Computed values

Task: estimate the r2SCAN on r2SCAN+rVV10 geometries result for a C atom (in C10H14IrO4; bonded to O and 2 C; one of 4 alike) of the adsorbed product of the step O-H* + Ir(acac)3 → O-Ir(acac)2* + Hacac on hydroxylated monoclinic HfO2(-111), with 2.3 terminal OH and 2.3 bridging OH per nm² (coverage 0.76 per nm²) (remark: the product may have lower forms).
Answer: C Bader charge (ground state) 0.70 e and difference between the highest and lowest initial-state C 1s shifts of like atoms 0.39 eV